Calculated properties

LiAuO2 in C2/m / r²SCAN / ρ 7.95 g/cc / energy above the lowest-energy combination of other phases 456 meV atom⁻¹ / atomisation energy per atom 3.24 eV atom⁻¹ / D(E_F) 0.24 per eV per atom